Calculated properties

1. TiWAl6 in P4/mmm: r²SCAN average volume per atom 15.1 Å^3/atom
2. TiCoRuSi in F-43m, cubic: r²SCAN average Bader volume per Ti atom 8.7 Å^3, average Bader volume per Co atom 11.9 Å^3, average Bader volume per Ru atom 17.2 Å^3, average Bader volume per Si atom 12.6 Å^3
3. YPd₃Cu₂ in P6/mmm, hexagonal: r²SCAN EFG V_zz (Cu) -5.11 ×10²¹ V/m², asymmetry parameter of the electric field gradient at Cu 0.00, Cu quadrupolar coupling magnitude 27.2 MHz, frequency of the uppermost Cu NQR line 13.6 MHz
4. InSb₃S₆ in P2₁/m, monoclinic: r2SCAN+rVV10 EFG V_zz (In) 17.2 ×10²¹ V/m², asymmetry parameter of the electric field gradient at In 0.46, In quadrupolar coupling magnitude 322 MHz, frequency of the uppermost In NQR line 52.7 MHz
5. alpha-NaCaAlF₆: r²SCAN average QTAIM charge of Na 0.91 e, average QTAIM charge of Ca 1.72 e, average QTAIM charge of Al 2.64 e, average QTAIM charge of F -0.88 e
6. alpha-beryllium chloride: r2SCAN+rVV10 elastic tensor component C11 14.8 GPa, elastic tensor component C12 8.6 GPa, elastic tensor component C13 2.8 GPa, elastic tensor component C22 15.8 GPa, elastic tensor component C23 6.4 GPa, elastic tensor component C33 77.3 GPa
7. PdCuAg₂ in F-43m, cubic: r²SCAN average volume per atom 15.3 Å^3/atom
8. olivine MgMnGeO₄: r2SCAN+U shifted to the HSE06 gap photon energy at which the direct absorption coefficient reaches 1 μm⁻¹ 3.97 eV, calculated absorption onset relative to the band gap 0.58 eV, photon energy at which the direct absorption coefficient reaches 10 μm⁻¹ 5.68 eV, direct absorption coefficient at 589 nm 0.00 per μm, ideal solar conversion efficiency of a 0.5 micron thick PV cell without phonon-assisted absorption 0.5 %
9. Pd(NH₃)₂(NO₂)₂ in P-1, triclinic: r2SCAN+rVV10 m*_DOS (electrons) 2.1 m0, effective density of states for electrons at T = 300 K 7.8e+19 cm⁻³, energy distance from the lowest conduction band to the next 0.81 eV, hole effective mass 7.4 m0, DOS effective mass m*_DOS (holes) 11 m0, N_v at 300 K 9.5e+20 cm⁻³
10. CaZnGe in P-6m2, hexagonal: HSE calculated energy gap 0.00 eV
11. Sm₃Os in Pnma, orthorhombic: r²SCAN elastic tensor component C11 98.2 GPa, elastic tensor component C12 47.8 GPa, elastic tensor component C13 49.5 GPa, elastic tensor component C22 82.3 GPa, elastic tensor component C23 39.5 GPa, elastic tensor component C33 82.2 GPa
12. zirconium pyroarsenate (ZrAs₂O₇) in P2₁/c, monoclinic: r²SCAN m*_DOS (electrons) 1.6 m0, effective density of states for electrons at T = 300 K 5e+19 cm⁻³, energy distance from the lowest conduction band to the next 0.00 eV, hole effective mass 26 m0, DOS effective mass m*_DOS (holes) 14 m0, N_v at 300 K 1.3e+21 cm⁻³